Computed values

Calculations on interstitial Cu in antiferroelectric lead(II) zirconate with r2SCAN (remark: this charge state isn't settled) yield a copper Bader net charge at a total defect charge of -3 of -0.17 e and a copper Bader net charge at a total defect charge of -5 of -0.12 e.